First-principles data

* WCo [P-6m2, No. 187], (11-20) face, film 6.7 angstroms in thickness: RPBE average DOS within approximately ±0.2 eV of the Fermi level 1.401 states/eV per atom, spin polarization P close to the Fermi level -18.57 %, largest on-site spin moment 0.975 μB
* 1T-PtSe2 [P-3m1, No. 164], neutral fluorine interstitial, Se-rich environment, 27 atoms per supercell: vdW-DF-cx (remark: doubtful: it includes the strain energy of another functional's geometry) energy of formation -0.2 eV
* W3MoO8 [Imm2]: r2SCAN conduction-band effective mass 0.64 m_e
* In2AlN3 [P3m1, No. 156], neutral indium vacancy defect (site 3 of 4), 36-atom supercell, referenced to the pure elements: PBEsol+D3 (remark: doubtful: it includes the strain energy of another functional's geometry) energy of formation 6.6 eV
* CrTiN2 [R-3m, No. 166], substitutional tantalum on the titanium site, substitution level 1/7: WC average DOS within approximately ±0.4 eV of the Fermi level 0.375 states/eV per atom, spin polarization P close to the Fermi level -22.31 %, total magnetic moment per cell 13.94 μB, largest on-site spin moment 2.317 μB
* YTaBr8 [P2, No. 3]: PBE+D3(BJ) formation energy -1.5 eV atom⁻¹
* TaGa2Al [I-4m2, No. 119], (100) face, film 3.8 angstroms in thickness: PBEsol γ_surf 2.0 J m-2
* FeAsS [P21/c]: PBEsol calculated min. direct gap 0.925 eV; vs experiment: band gap 0.78 eV